Simulation summary

r2SCAN+rVV10 run on near-interface Si dangling bond backed by three O, SiO2 on Si(001), 3.1 Å into the amorphous SiO2 from interface 1, total charge 0, reaction: Si• + HF → Si-F + H (remark: one path at one site in one model; not checked against measurements) finished: initial-state energy, E_IS, with the lone neutral dangling bond and HF in the gas phase as the energy zero = -0.57 eV, energy of the transition state with respect to the neutral dangling bond plus free HF = 0.30 eV, E(separated products) − E(separated reactants) = -1.18 eV
HISS run on Ge DB backed by three Ge atoms near the Ge(001)/HfO2 interface, 0.7 Å into the Ge from interface 2, the lower (001) face of Ge against HfO2, total charge 0, reaction: Ge• + HF → Ge-F + H (remark: one path at one site in one model; the released atom ends up bonded, not free; an end point may not be fully relaxed; not checked against measurements) finished: initial-state energy, E_IS, with the lone neutral dangling bond and HF in the gas phase as the energy zero = -0.64 eV, energy of the transition state with respect to the neutral dangling bond plus free HF = -0.50 eV